Al2GaInSe6 (space group No. 146) | PET-OMat-S (machine-learned potential) | average volume per atom: 22.8 Å³/atom